First-principles data

[r2SCAN+rVV10] As1 Fe1 S4 [C2/m, #12] (remark: not the ground state): mean distance from the Fe site to its 6 nearest neighbours = 2.283 Å